{"compound": "clean NiAl(110)", "system": "surface Al atom (bonded to 6 Ni and 4 Al, and to Cl of the adsorbate; level with the adsorbate-free surface's top heavy atom) beside reacted SiHCl3 (split into Cl2HSi (on Ni) and Cl (on Al and Ni)), 1.08 nm⁻² coverage", "method": "r2SCAN ΔSCF on r2SCAN+rVV10 geometries", "remark": "its lab check passed, but had no case like this; other products may be lower", "E_B(Al 2p3/2) − E_B(substrate Al 2p3/2) [eV]": 0.52, "initial-state component of the Al 2p3/2 binding energy shift with respect to the substrate line [eV]": 0.60, "screening component of the substrate-referenced aluminum 2p3/2 binding-energy shift [eV]": -0.08}
{"compound": "bare RuAl(110)", "system": "surface Al atom (bonded to 6 Ru and 4 Al, and to Ru of the adsorbate; level with the adsorbate-free surface's top heavy atom; one of 2 alike) beside reacted (benzene)(1,3-cyclohexadiene)ruthenium (split into C12H13Ru (on Al and Ru) and H (on Ru)), coverage 1.00 per nm²", "method": "PBEsol ΔSCF on r2SCAN+rVV10 geometries", "remark": "its lab check passed, but had no case like this; other products may be lower", "E_B(Al 2p3/2) − E_B(substrate Al 2p3/2) [eV]": 0.30}
{"compound": "clean amorphous Al₂O₃ surface", "system": "surface Al atom (bonded to 5 O; 2.4 Å below the adsorbate-free surface's top heavy atom) beside reacted AlMe2Cl (split into C2H6Al (on Al and O) and Cl (on Al)), 0.90 nm⁻² coverage", "method": "r2SCAN ΔSCF on r2SCAN+rVV10 geometries", "remark": "its lab check passed, but had no case like this; one small patch, and a learned potential made the glass; other products may be lower", "E_B(Al 2p3/2) − E_B(substrate Al 2p3/2) [eV]": 0.04, "initial-state component of the Al 2p3/2 binding energy shift with respect to the substrate line [eV]": -0.07, "screening component of the substrate-referenced aluminum 2p3/2 binding-energy shift [eV]": 0.11}
{"compound": "surface-hydroxylated m-HfO₂(1̄11) (2.3 OH_t and 2.3 OH_br per nm²)", "system": "Al atom (bonded to 3 Cl, and to 2 O of the surface) of intact adsorbed AlCl3, 0.76 nm⁻² coverage", "method": "r2SCAN ΔSCF on r2SCAN+rVV10 geometries", "remark": "not checked against measurements", "aluminum 2p3/2 core-electron binding energy shift (ΔCEBE) from Al bonded to 3 Cl in gaseous AlCl₃ [eV]": -3.03, "initial-state contribution to the Al 2p3/2 core-level shift relative to Al bonded to 3 Cl in gas-phase AlCl₃ [eV]": -1.71, "Al 2p3/2 core-level shift minus its initial-state part, relative to Al bonded to 3 Cl in gas-phase AlCl₃ [eV]": -1.32}
{"compound": "clean AlN(101̄0)", "system": "surface Al atom (bonded to 3 N, and to C of the adsorbate; 0.1 Å below the adsorbate-free surface's top heavy atom) beside reacted SiMe3Cl (split into C3H9Si (on Al and N) and Cl (on Al)), 1.08 nm⁻² coverage", "method": "PBEsol ΔSCF on r2SCAN+rVV10 geometries", "remark": "its lab check passed, but had no case like this; other products may be lower", "E_B(Al 2p3/2) − E_B(substrate Al 2p3/2) [eV]": 0.59}
{"compound": "a-SiO₂ with OH coverage of 4.1 nm⁻²", "system": "Al atom (bonded to 3 Cl, and to O of the surface) of intact adsorbed AlCl3, 0.69 nm⁻² coverage", "method": "PBEsol ΔSCF on r2SCAN+rVV10 geometries", "remark": "not checked against measurements; one small patch, and a learned potential made the glass; the surface is metastable, as it has a lower form", "aluminum 2p3/2 core-electron binding energy shift (ΔCEBE) from Al bonded to 3 Cl in gaseous AlCl₃ [eV]": -1.54}
{"compound": "β-Si3N4(0001) with 6.0 NH2 and 6.0 NH per nm²", "system": "Al atom (bonded to 3 N, and to N of the surface) of intact adsorbed Al(NMe2)3, coverage 0.67 per nm²", "method": "HSE06 ΔSCF on r2SCAN+rVV10 geometries", "remark": "not checked against measurements", "core-level Al 2p3/2 binding-energy shift (relative to Al bonded to 3 N in gaseous Al(NMe2)3) [eV]": -2.13}
{"compound": "Si(100)-(2×1), with one OH and one H on each dimer, and every OH on the same side of the row", "system": "Al atom (bonded to 2 C and Cl, and to O of the surface) of intact adsorbed AlMe2Cl, coverage 0.85 per nm²", "method": "PBEsol ΔSCF on r2SCAN+rVV10 geometries", "remark": "not checked against measurements", "Al 2p3/2 core-level shift with respect to Al bound to 2 C and Cl in gaseous dimethylaluminum chloride [eV]": -2.66}
{"compound": "clean amorphous InGaZnO₄ surface", "system": "Al atom (bonded to O and 2 C, and to O of the surface) of intact adsorbed AlMe2(OiPr), 0.86 nm⁻² coverage", "method": "PBEsol ΔSCF on r2SCAN+rVV10 geometries", "remark": "not checked against measurements; one small patch, and a learned potential made the glass", "ΔE_b(Al 2p3/2) relative to the Al site with bonds to O and 2 C in an isolated Me2Al(OiPr) molecule [eV]": -0.95}